Calculated properties

With harmonic transition-state theory on r2SCAN+rVV10//rev-vdW-DF2, we obtain for the reaction Ru(chd)(CO)3* → Ru(cyclo[CH2CHCHCHCHCH])(CO)3* + H* on Ru(0001) (chd: 1,3-cyclohexadiene) (remark: the same calculation in rev-vdW-DF2 missed its lab check on barriers) a log10(k1/s⁻¹), forward step, T = 200 °C of 10.5, a log10(k1/s⁻¹), forward step, T = 300 °C of 11.1, a log10(k1/s⁻¹), forward step, T = 400 °C of 11.6, a log10 kb (s⁻¹ per site, unit coverages) at 300 °C of 4.9 and a log10 of the reaction probability per gas-surface collision at 300 °C of 0.0. Calculations on the reaction of adsorbed hfac with adsorbed H2O2 to give adsorbed Hhfac and adsorbed OOH on Ir(111) (Hhfac: hexafluoroacetylacetone (enol), hfac: hexafluoroacetylacetonate) with harmonic transition-state theory on rev-vdW-DF2 (remark: this method missed its lab check on barriers; a lower minimum lies just before the saddle) yield a log10 of the forward rate constant in s⁻¹ at 200 °C, per site at unit coverages of 13.0, a log10 of the forward rate constant in s⁻¹ at 300 °C, per site at unit coverages of 13.1 and a log10 of the forward rate constant in s⁻¹ at 400 °C, per site at unit coverages of 13.1. With harmonic transition-state theory on r2SCAN+rVV10//rev-vdW-DF2, we obtain for the dissociation of adsorbed SiHCl2 into adsorbed SiCl2 and H on Mo(321) (remark: the same calculation in rev-vdW-DF2 missed its lab check on barriers; a reactant or product has no intact minimum; further bonds break past the saddle) a log10(k1/s⁻¹), forward step, T = 200 °C of 12.4, a log10(k1/s⁻¹), forward step, T = 300 °C of 12.6 and a log10(k1/s⁻¹), forward step, T = 400 °C of 12.7. With harmonic transition-state theory on r2SCAN+rVV10//rev-vdW-DF2, we obtain for the reaction CO* → C* + O* on Rh(111) (remark: the same calculation in rev-vdW-DF2 missed its lab check on barriers; the slab's lower magnetic state isn't used) a log10(k1/s⁻¹), forward step, T = 200 °C of -17.2, a log10(k1/s⁻¹), forward step, T = 300 °C of -12.1, a log10(k1/s⁻¹), forward step, T = 400 °C of -8.4, a log10 kb (s⁻¹ per site, unit coverages) at 300 °C of -4.4 and a log10 of the reaction probability per gas-surface collision at 300 °C of -8.4. Calculations on CH2NCH* dissociation into CH2* and HCN* on the Hf/N-terminated HfN(100) surface with harmonic transition-state theory on rev-vdW-DF2 (remark: this method missed its lab check on barriers; the program warned about an electronic state) yield a log10(k1/s⁻¹), forward step, T = 200 °C of 5.3, a log10(k1/s⁻¹), forward step, T = 300 °C of 6.7, a log10(k1/s⁻¹), forward step, T = 400 °C of 7.7 and a log10 kb (s⁻¹ per site, unit coverages) at 300 °C of 4.6. With harmonic transition-state theory on rev-vdW-DF2, we obtain for the surface reaction Al(N(CH3)2)_ads → Al_ads + N(CH3)2_ads on Al/Co-terminated CoAl(110) (remark: this method missed its lab check on barriers) a log10(k1/s⁻¹), forward step, T = 200 °C of -0.7, a log10(k1/s⁻¹), forward step, T = 300 °C of 1.4, a log10(k1/s⁻¹), forward step, T = 400 °C of 2.9 and a log10 kb (s⁻¹ per site, unit coverages) at 300 °C of 8.4.